Calculated properties

amorphous phase of In-Ga-Zn-O with 5:1:6 cation stoichiometry, Zn atom (neighbours O at 1.88, 1.90 and 2.13 Å; H at 1.63 Å; nearest metal Zn at 2.78 Å; 1.63 Å from the defect) at an O vacancy holding one H (charge -1; as H on metal; the missing O was bonded to 1 In and 2 Zn; nearest metals Zn at 1.9 Å, Zn at 2.0 Å, In at 2.4 Å, In at 2.7 Å and Zn at 2.8 Å) by HSE06 on r2SCAN geometries (remark: such values missed their lab check; a learned potential made the glass; metals trap two of the electrons, and in HSE06 such forms are almost never as stable as charge +1) => ⁶⁷Zn NMR quadrupolar coupling parameter C_Q 29.5 MHz, EFG asymmetry parameter η 0.71
amorphous In-Zn oxide (In:Zn = 1:5), Zn atom (bonded to 4 O; 3.45 Å from the defect) at an O vacancy holding two H (charge +2; as one H on metal and a hydroxyl; the missing O was bonded to 4 Zn; nearest metals Zn at 1.9 Å, Zn at 2.0 Å, Zn at 2.2 Å, Zn at 2.4 Å and Zn at 2.7 Å) by HSE06 on r2SCAN geometries (remark: such values missed their lab check; a learned potential made the glass; the sign means little, as η is near 1) => ⁶⁷Zn NMR quadrupolar coupling parameter C_Q 22.2 MHz
a-InZnO (In:Zn = 5:1), Zn atom (bonded to 4 O; 2.34 Å from the defect) at two interstitial H from a split H2 (charge 0; as one H on metal and a hydroxyl; the metals nearest to either H are In at 1.8 Å, Zn at 2.3 Å, In at 2.6 Å, In at 2.8 Å and In at 3.2 Å) by HSE06 on r2SCAN geometries (remark: such values missed their lab check; a learned potential made the glass) => ⁶⁷Zn NMR quadrupolar coupling parameter C_Q 19.4 MHz
a-GaZnO (Ga:Zn = 1:5), Zn atom (bonded to 4 O; to 3 O without the defect; 3.49 Å from the defect) at an O vacancy (charge 0; the missing O was bonded to 2 Ga and 1 Zn; nearest metals Ga at 1.6 Å, Ga at 1.8 Å, Zn at 2.5 Å, Zn at 3.0 Å and Zn at 3.4 Å) by HSE06 on r2SCAN geometries (remark: such values missed their lab check; a learned potential made the glass; the sign means little, as η is near 1) => ⁶⁷Zn NMR quadrupolar coupling parameter C_Q -41.2 MHz
a-InZnO (In:Zn = 1:2), Zn atom (bonded to 4 O at 2.03 to 2.06 Å), defect-free, quenched sample 7 by r²SCAN (remark: such values missed their lab check; a learned potential made the glass) => ⁶⁷Zn NMR quadrupolar coupling parameter C_Q 30.9 MHz, EFG asymmetry parameter η 0.21
amorphous phase of In-Ga-Zn-O with 1:3:6 cation stoichiometry, Zn atom (bonded to 4 O; 3.83 Å from the defect) at an O vacancy holding one H (charge +1; as H on metal; the missing O was bonded to 2 Ga and 1 Zn; nearest metals Ga at 1.8 Å, Ga at 1.8 Å, Zn at 2.6 Å, Zn at 3.2 Å and Ga at 3.4 Å) by HSE06 on r2SCAN geometries (remark: such values missed their lab check; a learned potential made the glass) => ⁶⁷Zn NMR quadrupolar coupling parameter C_Q 12.2 MHz
amorphous phase of In-Ga-Zn-O with 2:1:3 cation stoichiometry, Zn atom (bonded to 3 O; to 4 O without the defect; 1.91 Å from the defect) at an O vacancy (charge 0; the missing O was bonded to 1 Ga and 3 Zn; nearest metals Ga at 1.6 Å, Zn at 1.7 Å, Zn at 1.9 Å, Zn at 2.4 Å and Zn at 3.4 Å) by r²SCAN (remark: such values missed their lab check; a learned potential made the glass) => ⁶⁷Zn NMR quadrupolar coupling parameter C_Q 17.5 MHz, EFG asymmetry parameter η 0.19
amorphous In-Ga-Zn oxide (In:Ga:Zn = 1:3:2), Zn atom (bonded to 5 O; 3.90 Å from the defect) at an O vacancy with one H 3.6 Å away (charge -1; as H on metal; the missing O was bonded to 1 Ga and 3 Zn; the metals nearest to the vacant site are Zn at 1.2 Å, Ga at 1.6 Å, Zn at 2.4 Å, Ga at 3.0 Å and Ga at 3.5 Å) by HSE06 on r2SCAN geometries (remark: such values missed their lab check; a learned potential made the glass; metals trap two of the electrons, and in HSE06 such forms are almost never as stable as charge +1) => ⁶⁷Zn NMR quadrupolar coupling parameter C_Q 28.3 MHz
amorphous Ga-Zn oxide (Ga:Zn = 2:1), Zn atom (bonded to 4 O; 3.11 Å from the defect) at interstitial H (charge -1; as H on metal; nearest metals Ga at 1.6 Å, Zn at 2.5 Å, Zn at 3.0 Å, Zn at 3.1 Å and Zn at 3.2 Å) by LAK on r2SCAN geometries (remark: such values missed their lab check; a learned potential made the glass; usually not the lowest form at this charge; the sign means little, as η is near 1) => ⁶⁷Zn NMR quadrupolar coupling parameter C_Q -19.0 MHz
amorphous In-Zn oxide (In:Zn = 1:3), Zn atom (bonded to 4 O; 2.64 Å from the defect) at an O vacancy holding one H (charge +1; as H on metal; the missing O was bonded to 1 In and 3 Zn; nearest metals Zn at 1.8 Å, In at 2.1 Å, Zn at 2.5 Å, Zn at 2.6 Å and Zn at 2.9 Å) by r²SCAN (remark: such values missed their lab check; a learned potential made the glass) => ⁶⁷Zn NMR quadrupolar coupling parameter C_Q 29.6 MHz, EFG asymmetry parameter η 0.27
a-InZnO (In:Zn = 1:1), Zn atom (bonded to 4 O; 2.47 Å from the defect) at interstitial H (charge -1; as a hydroxyl; nearest metals Zn at 2.4 Å, Zn at 2.5 Å, Zn at 2.8 Å, Zn at 2.8 Å and Zn at 2.8 Å) by r²SCAN (remark: such values missed their lab check; a learned potential made the glass; it may ionize in a larger cell; metals trap two of the electrons, and in HSE06 such forms are almost never as stable as charge +1) => ⁶⁷Zn NMR quadrupolar coupling parameter C_Q 24.7 MHz, EFG asymmetry parameter η 0.87
a-GaZnO (Ga:Zn = 1:1), Zn atom (bonded to 4 O; 2.93 Å from the defect) at interstitial H (charge -1; as a hydroxyl; nearest metals Zn at 2.5 Å, Ga at 2.6 Å, Ga at 2.6 Å, Zn at 2.7 Å and Zn at 2.9 Å) by HSE06 on r2SCAN geometries (remark: such values missed their lab check; a learned potential made the glass; metals trap two of the electrons) => ⁶⁷Zn NMR quadrupolar coupling parameter C_Q -21.0 MHz
a-GaZnO (Ga:Zn = 1:2), Zn atom (bonded to 4 O at 1.92 to 2.05 Å), defect-free, quenched sample 3 by r²SCAN (remark: such values missed their lab check; a learned potential made the glass) => ⁶⁷Zn NMR quadrupolar coupling parameter C_Q 24.3 MHz, EFG asymmetry parameter η 0.53
amorphous phase of In-Ga-Zn-O with 3:1:1 cation stoichiometry, Zn atom (bonded to 4 O; 2.57 Å from the defect) at an O vacancy (charge +2; the missing O was bonded to 2 In and 2 Zn; nearest metals In at 2.0 Å, In at 2.2 Å, Zn at 2.6 Å, Zn at 2.9 Å and Zn at 3.1 Å) by r²SCAN (remark: such values missed their lab check; a learned potential made the glass; includes a lasting rearrangement of the glass) => ⁶⁷Zn NMR quadrupolar coupling parameter C_Q 27.7 MHz, EFG asymmetry parameter η 0.36
amorphous phase of In-Ga-Zn-O with 2:1:2 cation stoichiometry, Zn atom (bonded to 5 O; 3.52 Å from the defect) at interstitial H (charge +1; as a hydroxyl; nearest metals Ga at 2.4 Å, Zn at 2.4 Å, Ga at 2.9 Å, Zn at 3.0 Å and In at 3.3 Å) by HSE06 on r2SCAN geometries (remark: such values missed their lab check; a learned potential made the glass) => ⁶⁷Zn NMR quadrupolar coupling parameter C_Q -14.7 MHz
amorphous In-Ga-Zn oxide (In:Ga:Zn = 10:1:1), Zn atom (bonded to 4 O; to 5 O without the defect; 3.49 Å from the defect) at interstitial H (charge -1; as a hydroxyl; nearest metals In at 2.6 Å, In at 2.6 Å, In at 2.7 Å, In at 2.8 Å and In at 3.1 Å) by HSE06 on r2SCAN geometries (remark: such values missed their lab check; a learned potential made the glass; it may ionize in a larger cell; metals trap two of the electrons, and in HSE06 such forms are almost never as stable as charge +1) => ⁶⁷Zn NMR quadrupolar coupling parameter C_Q -24.7 MHz
amorphous phase of In-Ga-Zn-O with 1:4:1 cation stoichiometry, Zn atom (bonded to 4 O; 3.74 Å from the defect) at an O vacancy (charge 0; the missing O was bonded to 1 Ga and 2 Zn; nearest metals Zn at 1.5 Å, Ga at 1.7 Å, Zn at 1.9 Å, Ga at 3.2 Å and In at 3.6 Å) by r²SCAN (remark: such values missed their lab check; a learned potential made the glass; includes a lasting rearrangement of the glass; the sign means little, as η is near 1) => ⁶⁷Zn NMR quadrupolar coupling parameter C_Q -27.3 MHz, EFG asymmetry parameter η 0.92
amorphous phase of In-Ga-Zn-O with 1:1:2 cation stoichiometry, Zn atom (bonded to 4 O; 3.08 Å from the defect) at interstitial H (charge +1; as a hydroxyl; nearest metals Ga at 2.4 Å, Zn at 2.5 Å, Ga at 2.7 Å, Zn at 2.8 Å and In at 2.9 Å) by r²SCAN (remark: such values missed their lab check; a learned potential made the glass) => ⁶⁷Zn NMR quadrupolar coupling parameter C_Q 20.4 MHz, EFG asymmetry parameter η 0.72
a-GaZnO (Ga:Zn = 5:1), Zn atom (bonded to 4 O; 2.49 Å from the defect) at an O vacancy holding two H (charge +2; as one H on metal and a hydroxyl; the missing O was bonded to 2 Ga and 1 Zn; nearest metals Ga at 1.8 Å, Ga at 2.1 Å, Zn at 2.5 Å, Ga at 2.9 Å and Ga at 3.1 Å) by LAK on r2SCAN geometries (remark: such values missed their lab check; a learned potential made the glass) => ⁶⁷Zn NMR quadrupolar coupling parameter C_Q 41.9 MHz
amorphous phase of In-Ga-Zn-O with 3:2:1 cation stoichiometry, Zn atom (bonded to 5 O; 3.92 Å from the defect) at an O vacancy (charge 0; the missing O was bonded to 1 In, 2 Ga and 1 Zn; nearest metals Ga at 1.8 Å, In at 1.8 Å, Zn at 2.5 Å, Ga at 2.5 Å and Ga at 3.5 Å) by HSE06 on r2SCAN geometries (remark: such values missed their lab check; a learned potential made the glass) => ⁶⁷Zn NMR quadrupolar coupling parameter C_Q 11.4 MHz
a-InZnO (In:Zn = 2:1), Zn atom (bonded to 5 O; 2.81 Å from the defect) at interstitial H (charge -1; as a hydroxyl; nearest metals Zn at 2.4 Å, In at 2.5 Å, Zn at 2.8 Å, Zn at 2.8 Å and Zn at 2.9 Å) by HSE06 on r2SCAN geometries (remark: such values missed their lab check; a learned potential made the glass; it may ionize in a larger cell; metals trap two of the electrons, and in HSE06 such forms are almost never as stable as charge +1; includes a lasting rearrangement of the glass) => ⁶⁷Zn NMR quadrupolar coupling parameter C_Q -23.5 MHz
amorphous In-Ga-Zn oxide (In:Ga:Zn = 1:1:4), Zn atom (bonded to 4 O; 3.41 Å from the defect) at interstitial H (charge +1; as a hydroxyl; nearest metals Zn at 2.4 Å, In at 2.5 Å, Zn at 2.5 Å, In at 2.6 Å and Zn at 2.7 Å) by HSE06 on r2SCAN geometries (remark: such values missed their lab check; a learned potential made the glass; includes a lasting rearrangement of the glass) => ⁶⁷Zn NMR quadrupolar coupling parameter C_Q -9.1 MHz